Calculations on Ca3Al2Hf2SiO12 in I4_122, no. 98 with DFT (r2SCAN) yield an enthalpy of formation of -3.51 eV atom⁻¹.

Calculations on Zr4AgC2 in P6_3/mmc, no. 194 with DFT (r2SCAN) yield an enthalpy of formation of -0.59 eV atom⁻¹.

With r2SCAN+U, we obtain for Na3Mo4O12 in R-3, no. 148 an enthalpy of formation of -2.05 eV atom⁻¹.

With hybrid DFT (HSE06), we obtain for AgAl5S8 in F-43m, no. 216 an enthalpy of formation of -1.09 eV atom⁻¹.

With DFT (r2SCAN), we obtain for Ca2Al2Ge2Te in P6_3/mmc, no. 194 an enthalpy of formation of -0.86 eV atom⁻¹.

With DFT (r2SCAN), we obtain for cubic Laves phase LuCo2 in Fd-3m an enthalpy of formation of -0.20 eV atom⁻¹.

Calculations on PrNi5 in P6/mmm, no. 191 with DFT (r2SCAN) yield an enthalpy of formation of -0.22 eV atom⁻¹. Measurements on PrNi5 (P6/mmm) find a formation enthalpy of -161 kJ/mol (298 K, aluminium solution calorimetry).

Calculations on PbCoMnF6 in R3, no. 146 with hybrid DFT (HSE06) yield an enthalpy of formation of -2.56 eV atom⁻¹.